| formula | symmetry | method | remark | E_f [eV/atom] |
|---|---|---|---|---|
| trigonal SrMg2Te3 | P-3m1 | PBEsol | - | -1.10 |
| monoclinic W2Au | C2/m | r²SCAN | - | 0.38 |
| orthorhombic CaAg4P2 | Cmmm | PBEsol | - | -0.34 |
| monoclinic Y3Pd2Zn4 | C2/m | LDA | doubtful: it includes the strain energy of another functional's geometry | -0.62 |
| orthorhombic Sr2CdPBi | Cmc21 | HSE06 | doubtful: it includes the strain energy of another functional's geometry | -0.88 |
| orthorhombic Ru7Ge4 | Imm2 | r²SCAN | - | -0.05 |
| hexagonal CuCoAl | P-62m | rMS-RPBEl | doubtful: it includes the strain energy of another functional's geometry | -0.15 |
| triclinic Fe6PdPt3Ni4 | P1 | HSE06 | doubtful: it includes the strain energy of another functional's geometry | -0.30 |
| tetragonal Li3BiO4 | I4/mmm | PBEsol | - | -1.60 |
| tetragonal Ag4InSnSb2 | P-4m2 | r²SCAN | - | 0.15 |
| tetragonal Ag2CuSnS4 | I-42m | r²SCAN | - | -0.31 |
| orthorhombic Cu2ZnGeTe4 | Ama2 | r²SCAN | - | -0.23 |
| CdClI | P21/m | LDA | doubtful: it includes the strain energy of another functional's geometry | -1.05 |
| hexagonal Cu6In2BiSb | P-6m2 | r²SCAN | - | 0.19 |
| SnGeC4 | Cm | MS1 | doubtful: it includes the strain energy of another functional's geometry | 0.81 |
| trigonal TaNbNi4 | P-3m1 | PBEsol | - | -0.25 |